Calculated properties

At the PBEsol level, MgScSe2I (I-4m2, #119) (at 6 GPa) shows a frequency of the lowest Γ-point optical mode (negative values denote imaginary frequencies) of -29.68 cm^-1.

At the PBEsol level, fluorite-type CoSi2 (Fm-3m, #225) (-2.25% biaxial strain in the (111) plane) shows a frequency of the lowest Γ-point optical mode (negative values denote imaginary frequencies) of 345.3 cm^-1.

At the GFN1-xTB (tight binding) level, MoTi7N8 (P2/m, #10) shows a frequency of the lowest Γ-point optical mode (negative values denote imaginary frequencies) of -91.97 cm^-1.

According to SevenNet-0 (machine-learned potential), ordered AlAs0.75Sb0.25 (R3m, #160) has a frequency of the lowest Γ-point optical mode (negative values denote imaginary frequencies) of 46.63 cm^-1.

At the r2SCAN level, Sc3La (Fm-3m, #225) shows a frequency of the lowest Γ-point optical mode (negative values denote imaginary frequencies) of 105.5 cm^-1.

At the PET-OMat-S (machine-learned potential) level, In4PAsSb2 (Pmm2, #25) shows a frequency of the lowest Γ-point optical mode (negative values denote imaginary frequencies) of 33.92 cm^-1.

At the PBEsol level, SrMgO2 (P4/mmm, #123) shows a frequency of the lowest Γ-point optical mode (negative values denote imaginary frequencies) of -228.5 cm^-1.

According to PBEsol, Ag3TaSe2Te2 (Cmm2, #35) has a frequency of the lowest Γ-point optical mode (negative values denote imaginary frequencies) of 38.25 cm^-1.

According to PBEsol, La3Sn (Pm-3m, #221) has a frequency of the lowest Γ-point optical mode (negative values denote imaginary frequencies) of 86.95 cm^-1.

According to MACE-MPA-0 (machine-learned potential), W2RuFe3 (Ama2, #40) has a frequency of the lowest Γ-point optical mode (negative values denote imaginary frequencies) of 71.23 cm^-1.

At the PET-MAD-S 1.6 (machine-learned potential) level, CuAu-ordered In0.5Ga0.5Sb shows a frequency of the lowest Γ-point optical mode (negative values denote imaginary frequencies) of 51.04 cm^-1.

According to PBEsol, YAlO3 (R-3c) (remark: doubtful) has a frequency of the lowest Γ-point optical mode (negative values denote imaginary frequencies) of 12.66 cm^-1.

At the MACE-MPA-0 (machine-learned potential) level, CrTiZrN3 (P3m1, #156) shows a frequency of the lowest Γ-point optical mode (negative values denote imaginary frequencies) of 100.1 cm^-1.

According to SevenNet-0 (machine-learned potential), Pt3NiGe2Si2 (Pm, #6) has a frequency of the lowest Γ-point optical mode (negative values denote imaginary frequencies) of 45.00 cm^-1.

According to PET-OMat-S (machine-learned potential), CdAc4HgGe2 (R-3m, #166) has a frequency of the lowest Γ-point optical mode (negative values denote imaginary frequencies) of 33.70 cm^-1.

At the PBE level, Na3As (Fm-3m, #225) shows a frequency of the lowest Γ-point optical mode (negative values denote imaginary frequencies) of 86.19 cm^-1.

At the PBEsol level, Pb3S2Se (Immm, #71) shows a frequency of the lowest Γ-point optical mode (negative values denote imaginary frequencies) of 31.16 cm^-1.

At the PET-OMat-S (machine-learned potential) level, CdZnTe2 (P3m1) shows a frequency of the lowest Γ-point optical mode (negative values denote imaginary frequencies) of 33.88 cm^-1.

At the PBEsol level, ordered Al0.25Ga0.75N (P3m1, #156) shows a frequency of the lowest Γ-point optical mode (negative values denote imaginary frequencies) of 106.5 cm^-1.

Experimentally, unstrained AlN (P63mc) has an electronic permittivity of 4.6 and a refractive index of 2.15 (infrared). According to PBE, 2H-AlN (+1.2% uniaxial strain along [11-20]) has a frequency of the lowest Γ-point optical mode (negative values denote imaginary frequencies) of 236.9 cm^-1, a mean clamped-ion dielectric constant of 4.555 and a directionally averaged long-wavelength refractive index of 2.134.

At the PET-OMAD-S (machine-learned potential) level, LaAgPbSb (P4/nmm, #129) shows a frequency of the lowest Γ-point optical mode (negative values denote imaginary frequencies) of 34.40 cm^-1.

According to SCAN, KAgI2 (P-3m1, #164) has a frequency of the lowest Γ-point optical mode (negative values denote imaginary frequencies) of -36.76 cm^-1.

At the LDA level, perovskite CsCdF3 shows a frequency of the lowest Γ-point optical mode (negative values denote imaginary frequencies) of 84.49 cm^-1.

According to LDA, an atomically thin sheet of ordered PtS0.5Te0.5 has a frequency of the lowest Γ-point optical mode (negative values denote imaginary frequencies) of 105.7 cm^-1.